formula	symmetry	case	theory	work function φ [eV]
orthorhombic TaRhP(001) surface	No. 62	7.1 Å film	r2SCAN+D3(BJ)-ATM	4.2